Calculated properties

Task: estimate the r2SCAN result for V7Sn (I4/mmm, tetragonal).
Answer: permittivity at 633 nm (ε1) 2.3 and permittivity at 633 nm (ε2) 23

Q: What does r2SCAN give for CoGaAl2 (Cmcm, orthorhombic)?
A: The shear modulus is 70.7 GPa, the Young's modulus is 177 GPa, the Poisson ratio is 0.25, the density is 5.48 g/cm³, the hydrostatic bulk modulus is 117 GPa and the universal anisotropy index is 0.68.

Task: estimate the r2SCAN result for W2RuB2 (P4/mnc, tetragonal).
Answer: absorption of a small sphere in water (400 to 700 nm) 11 μm²/μm³ and absorption of a small sphere in water (700 to 1350 nm) 2.4 μm²/μm³

Task: estimate the r2SCAN+rVV10 result for ordered Cs1.5K0.5NpSe3 (C2/m, monoclinic).
Answer: volume 35 Å³/atom

Task: estimate the HSE06 result for Li2NpSbTe4 (P2/m, monoclinic).
Answer: calculated least direct gap 1.18 eV

Task: estimate the r2SCAN+rVV10 result for ordered Cs1.5Rb0.5CdBr4 (P-3m1, trigonal).
Answer: electron density of states mass 0.40 m_e, effective density of conduction states at 300 K 6.4e+18 per cm³, distance to the next conduction band 0.89 eV, hole mass 3.9 m_e, hole density of states mass 5.3 m_e and effective density of valence states at 300 K 3.1e+20 per cm³

Task: estimate the r2SCAN result for YAu4Al3 (P4/mmm, tetragonal).
Answer: reflectance (450 nm) 59 %, reflectance (550 nm) 66 %, reflectance (633 nm) 72 % and reflectance (650 nm) 72 %

Q: What does r2SCAN give for TaMnP (P21/m, monoclinic)?
A: The nearest neighbours (Mn–P) is 2.31 Å and the nearest neighbours (Ta–P) is 2.56 Å.

Task: estimate the r2SCAN result for Heusler Co2ZrSn (Fm-3m).
Answer: states at the Fermi level 0.19 per eV per atom

Task: estimate the r2SCAN result for CsAl(SO4)2 (P-3m1, trigonal).
Answer: electrons per atom (filled shells, Cs 5p) 6.0, band centre from the valence band top (filled shells, Cs 5p) -5.44 eV, electrons per atom (filled shells, Al 3p) 0.8, band centre from the valence band top (filled shells, Al 3p) -7.42 eV, electrons per atom (filled shells, S 3p) 1.2 and band centre from the valence band top (filled shells, S 3p) -6.47 eV

Q: What does HSE06 give for K2YInCl6 (R3)?
A: The calculated least direct gap is 4.49 eV and the calculated band gap with spin-orbit coupling is 4.44 eV.

Task: estimate the r2SCAN+rVV10 result for AuP10 (P-1).
Answer: electrons per atom (filled shells, Au 5d) 9.6, band centre from the valence band top (filled shells, Au 5d) -4.80 eV, electrons per atom (filled shells, P 3p) 3.4 and band centre from the valence band top (filled shells, P 3p) -4.59 eV